{"formula": "W4Nb3", "sg": "#166", "case": "with the lattice vectors of Ta4Nb3", "xc": "r2SCAN", "phonon-limited resistivity at 300 K [μΩ cm]": 7.6}
{"formula": "Ti3IrAgIn3", "sg": "#174", "xc": "r2SCAN", "remark": "doubtful", "phonon-limited resistivity at 300 K [μΩ cm]": 131.9}